{"formula": "[Hg(C6H5N3)(H2O)5]2+ cation in aqueous media", "case": "distorted octahedral, singlet, ligand bound by 1 ring N, protonated at ring N; ligand, in any protonation state: benzotriazole", "xc": "ωB97M-V/SMD//B3LYP-D4 with no outer waters", "q_IAO(Hg) [e]": 1.49, "intrinsic atomic orbital charge on the benzotriazole ligand [e]": 0.20, "average intrinsic atomic orbital (IAO) charge per coordinated water molecule [e]": 0.06, "charge of the most positive hydrogen atom in the intrinsic atomic orbital basis [e]": 0.439}